First-principles data

DFT-PBEsol gives monoclinic RbNaZnO2 [C2/c, no. 15] a lowest ω_opt(Γ) (< 0 if imaginary) of 54.45 cm^-1, a one-third of the trace of the high-frequency dielectric tensor of 3.518 and a n_avg (long-wavelength limit, mean over directions) of 1.876.
DFT-PBEsol predicts that hcp cobalt (+3% shear deformation between [1-100] and [0001]) has a lowest ω_opt(Γ) (< 0 if imaginary) of 157.4 cm^-1.
PET-OMat-S (machine-learned potential) gives orthorhombic SnGe5Si2 [Cmm2, no. 35] ((001)-plane biaxial strain: +4.5%) a lowest ω_opt(Γ) (< 0 if imaginary) of 69.20 cm^-1.
DFT (r2SCAN) gives orthorhombic Hf3Ir6Zn2Ga [Immm, no. 71] a lowest ω_opt(Γ) (< 0 if imaginary) of 87.20 cm^-1.
DFT-PBEsol gives cubic Bi12SnO20 [I23, no. 197] (-3.6% [111] uniaxial strain) a lowest ω_opt(Γ) (< 0 if imaginary) of 44.87 cm^-1.
vdW-DF3-opt2 predicts that BS [Fmm2] has a lowest ω_opt(Γ) (< 0 if imaginary) of 191.2 cm^-1.
PET-MAD-S 1.6 (machine-learned potential) gives monoclinic Zn2SnTe2Se2 [P2, no. 3] (P = 6 GPa) a lowest ω_opt(Γ) (< 0 if imaginary) of 48.38 cm^-1.
SevenNet-l3i5 (machine-learned potential) gives Ti2Ag4Ni2B [I4/mmm] a lowest ω_opt(Γ) (< 0 if imaginary) of -102.7 cm^-1.
DFT-PBEsol gives B20 PdAl ((001)-plane biaxial strain: +1%) a lowest ω_opt(Γ) (< 0 if imaginary) of 124.8 cm^-1.
PET-OMat-S (machine-learned potential) predicts that MgZnSn [F-43m] has a lowest ω_opt(Γ) (< 0 if imaginary) of 135.6 cm^-1.
hybrid DFT (HSE06) predicts that tetragonal Ti2NiAu [P4mm, no. 99] has a lowest ω_opt(Γ) (< 0 if imaginary) of 128.7 cm^-1.
MEAM (force field) predicts that orthorhombic Mn2FeNi [Pmm2, no. 25] (P = 4 GPa) has a lowest ω_opt(Γ) (< 0 if imaginary) of 120.7 cm^-1.
GFN1-xTB (tight binding) predicts that trigonal Sn6SiC [P3m1, no. 156] (+1.5% equibiaxial strain in (0001), other strain components zero) has a lowest ω_opt(Γ) (< 0 if imaginary) of -37.84 cm^-1.
PET-OMat-S+D3(BJ) (machine-learned potential) gives rhombohedral Sr2PtSe [R-3m, no. 166] a lowest ω_opt(Γ) (< 0 if imaginary) of 80.69 cm^-1, an isotropic average of the lattice thermal conductivity tensor at 300 K of 2.826 W/(m K), a phonon thermal conductivity κph in the plane normal to c at 300 K of 2.686 W/(m K), a c-axis κ_lat at 300 K of 3.106 W/(m K) and a mean κ_lat of the monoisotopic crystal at T = 300 K of 2.843 W/(m K).
PET-MAD-S 1.6 (machine-learned potential) gives hexagonal YScCTe [P63mc, no. 186] a lowest ω_opt(Γ) (< 0 if imaginary) of 80.42 cm^-1.
DFT-PBEsol predicts that orthorhombic hafnium germanate [Cmmm, no. 65] ((001)-plane biaxial strain: +2%) has a lowest ω_opt(Γ) (< 0 if imaginary) of 142.8 cm^-1.